Calculated properties

Formula  Symmetry  Method  Remark  Enthalpy of formation [eV atom⁻¹]  observed
GaIn2As3  Imm2  GGA-PBEsol  -  -0.23  -
CdZn2Te3  Cmc2_1  rSCAN  doubtful: it includes the strain energy of another functional's geometry  -0.56  -
Bi8Se3S  P3m1  rVV10  -  -0.18  -
delta1-MoN  -  PET-OMAD-S (machine-learned potential)  doubtful: it includes the strain energy of another functional's geometry  -0.53  MoN (phase not stated): formation enthalpy -70 kJ/mol